When Rb2TeBr3Cl3 (Cm) is calculated with r²SCAN+rVV10, the volume is 31.6 Å³/atom.

We ran hybrid DFT (HSE06) on Ba2YZrO6 (#12) and found that its volume is 15.8 Å³/atom.

When Mg2Cu3Zn3 (#38) is calculated with DFT (PBEsol), the volume is 14.1 Å³/atom.

When NaLiCdO2 (#12) ((001) biaxial strain, ε = +1.5%) is calculated with r²SCAN+D3(BJ), the volume is 12.7 Å³/atom.

We ran r²SCAN50+SOC on LiHTe (P21/m) (remark: doubtful: it relaxed to a cell whose proportions differ from the given one's by over 8%) and found that its volume is 21.0 Å³/atom.

We ran r²SCAN+D3(BJ) on HfTiSe2Te2 (#10) (under uniaxial strain of +2% in the [010] direction) and found that its volume is 26.7 Å³/atom.

When Mn3WV8 (#115) is calculated with DFT (PBEsol), the volume is 13.0 Å³/atom.

We ran DFT (r2SCAN) on LaHO2 (#11) and found that its volume is 13.4 Å³/atom.

When Sr2CN2F2 (#164) (under uniaxial strain of -1% in the [1-100] direction) is calculated with DFT (PBEsol), the volume is 16.4 Å³/atom.

When Nb2Mn3Sn (R-3m) is calculated with MACE-MPA-0 (machine-learned potential), the volume is 15.3 Å³/atom.

When Li3Ti3Ir3SnSi2 (#44) is calculated with AM05, the volume is 13.7 Å³/atom.

We ran DFT (PBEsol) on Ca2YS3 (#164) (under uniaxial strain of +1.5% in the [0001] direction) and found that its volume is 21.6 Å³/atom.